Computed values

Compound; Space group; Method; Result
AlAsSiSe; P3m1; rev-vdW-DF2; lowest optical phonon at the zone centre (negative if imaginary) 65.42 cm⁻¹
ordered ScClI1.5Br0.5; P1, #1; PET-MAD-S 1.6+D3(BJ) (machine-learned potential); bulk modulus 12 GPa
ordered AlP0.5As0.25Sb0.25; Pmm2, #25; PET-MAD-S 1.6 (machine-learned potential); bulk modulus 67 GPa
ordered In0.5GaAl0.5O3; R-3, #148; r2SCAN+D3(BJ)-ATM; volume 10.4 Å³/atom